Simulation summary

crystal & space group & theory & result \\
\hline
monoclinic AcSbS3 & P21/m & r2SCAN+rVV10 shifted to the HSE06 gap & refractive index in the long-wavelength limit 2.68; clamped-ion dielectric permittivity ε(∞) 7.19; real refractive index (589 nm) 2.90; Δn (long-wavelength limit) 0.278; birefringence Δn at 589 nm 0.414; direct absorption onset at α = 1 μm⁻¹ 2.82 eV \\
orthorhombic Hf2ZrIr2CuAl3 & Amm2 & r2SCAN meta-GGA & N(EF) including spin-orbit coupling 0.24 per eV per atom; atomisation energy per atom including spin-orbit effects 5.83 eV/atom \\
rhombohedral Ba8PtAu4 & R-3m & r2SCAN meta-GGA & V/N 44 Å^3/atom \\
tetragonal ScNi4Sn6 & I-42m & r2SCAN meta-GGA & ⟨q_Bader⟩(Sc) 1.51 e; ⟨q_Bader⟩(Ni) -0.49 e; ⟨q_Bader⟩(Sn) 0.08 e \\
tetragonal InPuOS2 & P4/nmm & r2SCAN meta-GGA & net spin moment 0.9 Bohr magnetons per atom \\
orthorhombic TiPd4Pt & Cmmm & r2SCAN meta-GGA & N(EF) including spin-orbit coupling 0.50 per eV per atom \\
orthorhombic Ca2HfS4 & Pbam & r2SCAN meta-GGA & abs(CQ) for Hf 1308 MHz; frequency of the uppermost Hf NQR line 276 MHz \\
monoclinic Lu2WO6 & P2/c & GW (G0W0 from r2SCAN) & calculated electronic band gap 5.2 eV \\
SnTa3(PO4)6 & R3 & r2SCAN meta-GGA & ⟨q_Bader⟩(Sn) 2.80 e; ⟨q_Bader⟩(Ta) 3.05 e; ⟨q_Bader⟩(P) 3.93 e; ⟨q_Bader⟩(O) -1.48 e \\
monoclinic Y4CTe2Se & P2/m & r2SCAN meta-GGA & bare plasma frequency ωpl 2.58 eV; r.m.s. Fermi speed 4.30 ×10⁵ m/s; ρ0 × λ 33.8 ×10⁻¹⁶ Ω m²; plasma frequency along the direction where it is lowest 2.03 eV; largest principal plasma frequency 2.85 eV; product of resistivity and electron mean free path along the most favourable axis 28.1 ×10⁻¹⁶ Ω m² \\
monoclinic Zr2CoRh & P21/m & r2SCAN meta-GGA & heat of formation -0.5 eV/atom \\
monoclinic La3Pt3Al8 & C2/m & r2SCAN meta-GGA & V/N 20 Å^3/atom \\
triclinic Li2InVF6 & P1 & r2SCAN+U & valence band edge splitting ΔEv between spin channels 0.64 eV; conduction band edge splitting ΔEc between spin channels 1.24 eV \\
tetragonal NbMo4Ir5 & P4/mmm & r2SCAN meta-GGA & real part of the dielectric constant at a wavelength of 633 nm 3.0; optical dielectric constant (imaginary part, 633 nm) 34 \\
Rh6PtGa & C2/m & r2SCAN meta-GGA & NN Rh–Ga separation 2.64 Å; nearest-neighbour Rh–Rh distance 2.66 Å; NN Rh–Pt separation 2.70 Å \\
La2RhAuGa & P21/m & r2SCAN meta-GGA & abs. cross section per particle volume (small sphere in water, 400–700 nm) 17 μm²/μm³; abs. cross section per particle volume (small sphere in water, 700–1350 nm) 6.1 μm²/μm³ \\